Computed values

reaction Al(CH3CH(CH2)CH3)2(CH3CH(CH3)O)* → Al(CH3CH(CH2)CH3)2* + CH3CH(CH3)O* on Al-terminated Al3Ti(110) / rev-vdW-DF2 / d_TS(Al-O), breaking bond: 3.14 Å / ν‡ (magnitude of the imaginary frequency, fixed slab): 91 cm^-1 / Bader charge on the adsorbate in the transition state (net): -1.35 e / ZPE(TS) − ZPE(reactant state): -0.02 eV
reaction Al(C2H5)2(hfac)* → Al(C2H5)2* + hfac* on Al-terminated θ-CuAl2(001), hfac: hexafluoroacetylacetonate / rev-vdW-DF2 (remark: the barrier may be too low, as DFT didn't follow the whole path; DFT didn't follow the whole path) / d_TS(Al-O), breaking bond: 2.73 Å / ν‡ (magnitude of the imaginary frequency, fixed slab): 39 cm^-1 / Bader charge on the adsorbate in the transition state (net): -2.03 e / ZPE(TS) − ZPE(reactant state): -0.05 eV
surface reaction AlH(acac)(ads) → AlH(ads) + acac(ads) on Al/Sc-terminated Al3Sc(111), acac: acetylacetonate / rev-vdW-DF2 (remark: DFT didn't follow the whole path) / d_TS(Al-O), breaking bond: 1.90 Å / ν‡ (magnitude of the imaginary frequency, fixed slab): 65 cm^-1 / Bader charge on the adsorbate in the transition state (net): -2.03 e / ZPE(TS) − ZPE(reactant state): -0.09 eV
AlH–acac bond cleavage in AlH(acac)*, leaving AlH* and acac*, on Mo(110), acac: acetylacetonate / rev-vdW-DF2 (remark: DFT didn't follow the whole path) / d_TS(Al-O), breaking bond: 2.89 Å / ν‡ (magnitude of the imaginary frequency, fixed slab): 64 cm^-1 / Bader charge on the adsorbate in the transition state (net): -1.16 e / ZPE(TS) − ZPE(reactant state): 0.00 eV